Computed values

| Compound | Symmetry | Theory | Result |
|---|---|---|---|
| AlInO3(10-10) slab | #194 | r²SCAN+rVV10 | surface energy 1.39 J/m² |
| PtCu2Y2Sr2BaO10 | #12 | r²SCAN+U | net magnetic moment 0.00 μB per atom |